{"compound": "amorphous MoO₃ with an OH density of 4.1 nm⁻², as a model of native Mo oxide", "system": "inhibitor layer of bis(dimethylamino)dimethylsilane (bound by SiMe2(NMe2)2 + H* → SiC4H12N* + C2H7N), simulation cell cross-section 1.46 nm²", "method": "rev-vdW-DF2//r2SCAN+rVV10", "remark": "r2SCAN+rVV10 missed its lab check on layers' densities and losses; one patch of a glass that a learned potential made; this layer may not form", "ΔE per molecule added, θ = 0 → 0.7 nm⁻² [eV]": -1.30}
{"compound": "amorphous HfO2 with 6.7 F per nm²", "system": "reaction F* + HfCl4 → Cl* + HfFCl3 at a full inhibitor layer of aniline (bound by aniline → aniline*; 3.3 per nm²), less one molecule per cell,, 1.19 nm² cell, gas at 10 Pa", "method": "transition-state theory on r2SCAN+rVV10", "remark": "not checked against measurements; one patch of a glass that a learned potential made; the slab has a lower form; with estimated vibrations", "Arrhenius activation energy referenced to the adsorbed state at 250 °C [eV]": 0.06, "log10 of the frequency factor for reaction of the adsorbed molecule in s⁻¹ at 250 °C": 13.1, "log k (base 10, k in s⁻¹) for the surface reaction from the adsorbed state at 250 °C": 12.5, "log10(k_−1/s⁻¹) for the reverse step at 250 °C": 3.6, "Ea for desorption of the gaseous product (Arrhenius, 250 °C) [eV]": 2.09, "log10(A_des / s⁻¹) for the gaseous product at 250 °C": 18.2}
{"compound": "bare Cu(111) surface", "system": "reaction Si(OH)(OtBu)3 → C12H27O4Si* + H* (by C-H scission; Si(OH)(OtBu)3 = tris(tert-butoxy)(hydroxy)silane), simulation cell cross-section 1.48 nm²", "method": "rev-vdW-DF2//r2SCAN+rVV10", "remark": "not checked against measurements", "reaction energy before product desorption, relative to the separated reactants, with the surface annealed [eV]": -0.04}
{"compound": "amorphous TiO₂ with 4.1 OH per nm² plus the O-MoO₂Br* groups left by O-H* + MoO₂Br₂ → O-MoO₂Br* + HBr", "system": "H2 adsorbed, 1.46 nm² supercell, gas pressure 10 Pa", "method": "transition-state theory on HSE06-D3(BJ)//r2SCAN+rVV10", "remark": "not checked against measurements; one patch of a glass that a learned potential made; the precursor's own reaction is doubtful", "log10 of the equilibrium fractional coverage by the intact molecule at 250 °C, ignoring reactions": -7.0}